Computed values

| compound | system | theory | remark | lattice thermal conductivity at 300 K (1e17 defects/cm³) [W/(m K)] | lattice thermal conductivity at 300 K (1e18 defects/cm³) [W/(m K)] | lattice thermal conductivity at 300 K (1e19 defects/cm³) [W/(m K)] | lattice thermal conductivity at 300 K (1e20 defects/cm³) [W/(m K)] | lattice thermal conductivity at 300 K (1e21 defects/cm³) [W/(m K)] |
|---|---|---|---|---|---|---|---|---|
| 4H-SiC | interstitial N atom, 4H polytype, neutral, 1 unpaired electron, averaged over directions | PBEsol (partly with r²SCAN force constants) + T-matrix and Boltzmann transport | the same calculation in r2SCAN missed its lab check; leaves out scattering by the defect's spin or reorientation; from a small supercell, whose images affect the defect strongly | 424 | 413 | 344 | 196 | 86.7 |